1. Na₅UO₂(HSO₄)(SO₄)₃·H₂O [P1̄, #2]: r2SCAN+rVV10 depth of the self-trapped electron's level 1.95 eV, electron self-trapping energy 1.00 eV
2. Mg6GeO8 [Fm-3m]: r2SCAN meta-GGA depth of the self-trapped electron's level 1.87 eV, electron self-trapping energy 0.09 eV
3. MgTa2O6 [P42/mnm]: r2SCAN meta-GGA depth of the self-trapped electron's level 1.51 eV, electron self-trapping energy 0.32 eV, self-trapping energy of an electron on a metal or metalloid 0.32 eV
4. CaTiTeO6 [P312]: r2SCAN meta-GGA depth of the self-trapped electron's level 1.13 eV, electron self-trapping energy 0.23 eV, depth of the level of an electron self-trapped on Ti 1.13 eV
5. SnNb2O6 [C2/c]: r2SCAN meta-GGA depth of the self-trapped electron's level 0.91 eV, electron self-trapping energy 0.18 eV, self-trapping energy of an electron on a metal or metalloid 0.18 eV
6. Ba₂Hf₃O₈ [C2/m, #12]: r2SCAN meta-GGA depth of the self-trapped electron's level 1.44 eV, electron self-trapping energy 0.40 eV
7. Bi₃NbO₇ [C222₁, #20]: r2SCAN meta-GGA depth of the self-trapped electron's level 0.49 eV, electron self-trapping energy 0.11 eV, depth of the level of an electron self-trapped on Nb 0.49 eV
8. MoO₆Sc₂ [P4₂/mnm, #136]: r2SCAN meta-GGA depth of the self-trapped electron's level 1.28 eV, electron self-trapping energy 0.52 eV
9. double perovskite NbO₆Sr₂Y: r2SCAN meta-GGA depth of the self-trapped electron's level 1.21 eV, electron self-trapping energy 0.33 eV, self-trapping energy of an electron on a metal or metalloid 0.33 eV
10. BaCrO₄ [I4₁/a, #88]: r2SCAN meta-GGA depth of the self-trapped electron's level 2.00 eV, electron self-trapping energy 0.89 eV
11. Al₆MoO₁₆Sr₄ [I4̄m2, #119]: r2SCAN meta-GGA depth of the self-trapped electron's level 3.22 eV, electron self-trapping energy 1.64 eV
12. BNbO₄ [I4₁/amd, #141]: r2SCAN meta-GGA depth of the self-trapped electron's level 0.59 eV, electron self-trapping energy 0.18 eV
13. wolframite-type ScTaO4 [P2/c]: r2SCAN meta-GGA depth of the self-trapped electron's level 1.19 eV, electron self-trapping energy 0.41 eV
14. tetragonal spinel LiNbO₄Zn: r2SCAN meta-GGA depth of the self-trapped electron's level 1.08 eV, electron self-trapping energy 0.19 eV, depth of the level of an electron self-trapped on Nb 1.08 eV
15. Hf₃O₁₂Sn₄Ti [Pm, #6]: r2SCAN meta-GGA depth of the self-trapped electron's level 1.54 eV, electron self-trapping energy 0.73 eV, self-trapping energy of an electron on a metal or metalloid 0.73 eV
16. orthorhombic Lu₂Mo₃O₁₂: r2SCAN meta-GGA depth of the self-trapped electron's level 1.82 eV, electron self-trapping energy 0.71 eV
17. K4TeO4 [P-1]: r2SCAN meta-GGA depth of the self-trapped electron's level 1.32 eV, electron self-trapping energy 0.47 eV, depth of the level of an electron self-trapped on Te 1.32 eV
18. alpha-O₈V₂Zn₃: r2SCAN meta-GGA depth of the self-trapped electron's level 1.32 eV, electron self-trapping energy 0.53 eV, self-trapping energy of an electron on a metal or metalloid 0.53 eV
19. orthorhombic BeN₂Si: r2SCAN meta-GGA depth of the self-trapped electron's level 2.22 eV, electron self-trapping energy 0.22 eV, self-trapping energy of an electron on a metal or metalloid 0.00 eV
20. Bi2Te2O5(TeO3)2 [P21/c]: r2SCAN meta-GGA depth of the self-trapped electron's level 2.82 eV, electron self-trapping energy 0.90 eV, self-trapping energy of an electron on a metal or metalloid 0.90 eV
21. scheelite-type GeO₄Zr: r2SCAN meta-GGA depth of the self-trapped electron's level 1.51 eV, electron self-trapping energy 0.26 eV, self-trapping energy of an electron on a metal or metalloid 0.26 eV
22. O₁₁Se₂V₂ [C2/c, #15]: r2SCAN meta-GGA depth of the self-trapped electron's level 1.19 eV, electron self-trapping energy 0.50 eV
23. Al₂BaO₈Ti₂ [P3̄, #147]: r2SCAN meta-GGA depth of the self-trapped electron's level 2.38 eV, electron self-trapping energy 1.12 eV
24. GeO₈Zr₃ [I4̄2m, #121]: r2SCAN meta-GGA depth of the self-trapped electron's level 1.30 eV, electron self-trapping energy 0.50 eV